Simulation summary

We ran rev-vdW-DF2//r2SCAN+rVV10 on the reaction O-[C5H13O2Si]* + MoO2Cl2 → O-MoOCl2(O[C5H13O2Si])* at a full inhibitor layer of trimethoxy(propyl)silane (bound by Si(nPr)(OMe)3 + H* → SiC5H13O2* + CH4O; 2.5 per nm²) on a-HfO<sub>2</sub> with an OH site density of 6.7 sites/nm² (cell footprint 1.19 nm²) (remark: not checked against measurements; one patch of a glass that a learned potential made) and found that its energy of the adsorbed products relative to the separated reactants is -0.10 eV.
When one In atom on free-standing monolayer 1H-WSe2 with a vacancy of one W and all its six Se neighbours (where it lands, in a periodic sheet of 74 atoms) is calculated with r2SCAN+rVV10, the ε<sub>HOMO</sub> relative to E<sub>vac</sub> on the atom's side is -5.27 eV and the absolute LUMO level on the vacuum scale, atom side is -5.09 eV.